Calculated properties

Within DFT (r2SCAN), orthorhombic Ca₃Hg (Pnma) is found to have a Hg magnetic moment of -0.11 μ_B.
rhombohedral PbSc₃(BO₃)₄ (R32) was studied in DFT (r2SCAN), where its Pb magnetic moment equals 0.11 μ_B.
orthorhombic VRhPt₂ (Amm2) was studied in DFT (r2SCAN), where its Rh magnetic moment equals -0.46 μ_B.
trigonal LaMgIrO₆ (P312) was studied in DFT (r2SCAN), where its Ir magnetic moment equals 0.79 μ_B and its O magnetic moment equals 0.11 μ_B.
triclinic BeInVF₆ (P1) was studied in r2SCAN+U+rVV10, where its V magnetic moment equals 1.49 μ_B.
Within r2SCAN+U, MnPaReO6 (P-31c) is found to have a Mn magnetic moment of 4.22 μ_B, a Pa magnetic moment of -0.08 μ_B and a Re magnetic moment of -0.76 μ_B.
monoclinic FrPu₂Cl₆ (C2/m) was studied in r2SCAN+rVV10, where its Pu magnetic moment equals 5.09 μ_B.
tetragonal NbCo₂Rh (P4/mmm) was studied in DFT (r2SCAN), where its Nb magnetic moment equals -0.38 μ_B and its Co magnetic moment equals 1.27 μ_B.
Eu2GdOsO6 (R-3) was studied in DFT (r2SCAN), where its Eu magnetic moment equals 6.48 μ_B, its Gd magnetic moment equals 6.82 μ_B, its Os magnetic moment equals -1.16 μ_B and its O magnetic moment equals -0.11 μ_B.
monoclinic YCm₅N₆ (C2/m) was studied in DFT (r2SCAN), where its Y magnetic moment equals 0.06 μ_B.
Li2BiIrO6 (R3) was studied in DFT (r2SCAN), where its Ir magnetic moment equals 0.86 μ_B.
CaPu3Br8 (R-3m) was studied in r2SCAN+rVV10, where its Pu magnetic moment equals 5.48 μ_B.
Within DFT (r2SCAN), rhombohedral Mn₂Pd₄InSb (R3̄m) is found to have a Mn magnetic moment of 4.22 μ_B and an In magnetic moment of -0.03 μ_B.
AgVICl6 (P1) was studied in r2SCAN+rVV10, where its V magnetic moment equals 0.91 μ_B.
double perovskite Ba₂YbNbO₆ was studied in DFT (r2SCAN), where its Yb magnetic moment equals 0.94 μ_B.
tetragonal GdLuV₂O₈ (I4̄m2) was studied in DFT (r2SCAN), where its Gd magnetic moment equals 6.87 μ_B.
Within r2SCAN+rVV10, tetragonal Y₈SnBi₅ (I4̄) is found to have a Sn magnetic moment of -0.08 μ_B.
hexagonal Na₅V₃F₁₂ (P6̄2m) was studied in r2SCAN+U, where its V magnetic moment equals 2.01 μ_B.
Within DFT (r2SCAN), tetragonal Fe₄Ir₂GaGe (P4̄m2) is found to have an Ir magnetic moment of 0.36 μ_B, a Ga magnetic moment of -0.05 μ_B and a Ge magnetic moment of -0.04 μ_B.
monoclinic CaLaMnFeO₆ (Pc) was studied in r2SCAN+U, where its Mn magnetic moment equals 2.78 μ_B and its Fe magnetic moment equals 3.92 μ_B.
tetragonal SrEuBr₂F₂ (P4mm) was studied in r2SCAN+rVV10, where its Eu magnetic moment equals 6.77 μ_B.
Within r2SCAN+rVV10, Cs2TcP2 (Ibam) is found to have a Tc magnetic moment of 0.11 μ_B.
Within r2SCAN+U, MnNb3(PO4)6 (P1) is found to have a Mn magnetic moment of 3.34 μ_B.
SrHgNpBr6 (P312) was studied in r2SCAN+rVV10, where its Hg magnetic moment equals -0.05 μ_B, its Np magnetic moment equals 3.05 μ_B and its Br magnetic moment equals -0.03 μ_B.